Calculated properties

formula	case	functional	remark	Arrhenius desorption energy E_des of the gaseous product, T = 400 °C [eV]	log10 of the desorption rate constant of the gaseous product in s⁻¹ at 400 °C
aminated m-HfO2(001) (3.8 μ-NH2 and 3.8 μ-OH per nm²)	reaction [C6H6N]* + MoO2Cl2 → Cl* + [C6H6N]MoO2Cl at a full inhibitor layer of aniline (bound by aniline + NH2* → C6H6N* + NH3; 3.8 per nm²), 1.06 nm² cell, gas at 10 Pa	transition-state theory on HSE06-D3(BJ)//r2SCAN+rVV10	not checked against measurements; the slab has a lower form; with estimated vibrations	1.09	10.7